| crystal | symmetry | functional | result |
|---|---|---|---|
| lithium lead plutonium selenide (Li₂PbPuSe₄) | P2/m, no. 10 | r2SCAN | spacing between the uppermost valence band and the next one of like spin 0.00 eV |
| lithium cobalt platinum oxide (Li₄CoPtO₆) | C2, no. 5 | r2SCAN+U | μ_0M_s 0.11 T |
| potassium copper plutonium bromide (KCuPuBr₆) | C2/c, no. 15 | r2SCAN+U+rVV10 | μ_0M_s 0.16 T; electron spin polarisation at εF 100 % |
| Mg₃NiRh₂Sn₃ intermetallic | P6̄2m, no. 189 | r2SCAN | NN Ni–Sn separation 2.63 Å; NN Rh–Sn separation 2.72 Å; NN Mg–Rh separation 2.83 Å |
| Ra₂MnSi₂O₇ | P4̄2₁m, no. 113 | r2SCAN+U | largest magnetic moment from the spin density integrated over an atomic sphere 4.10 μ_B; average spin splitting within 1 eV below the valence band maximum 0.001 eV; average spin splitting in the lowest 1 eV of unoccupied states 0.00 eV; ΔE (lowest non-altermagnetic order minus lowest altermagnetic order) 0.1 meV per magnetic atom |
| VWPt₂ intermetallic | Cmmm, no. 65 | r2SCAN | total magnetic moment per atom 0.00 μB/atom |
| radium copper oxide (RaCu₂O₂) | I4₁/amd, no. 141 | r2SCAN | EFG Vzz (O) -4.57 ×10²¹ V/m²; O-site field-gradient asymmetry parameter 0.95; O quadrupolar coupling constant CQ (absolute value) 2.83 MHz; highest O NQR frequency 0.753 MHz |
| W₃Cr intermetallic | Fm3̄m, no. 225 | r2SCAN | CIELAB lightness L* 79; CIE a* 0.00; b* value -3; metric chroma C*ab 3 |